DFT results

crystal; symmetry; functional; density of states within about 0.4 eV of the Fermi energy [states/eV per atom]
Cd7Se6Te; #12; LDA; 0.297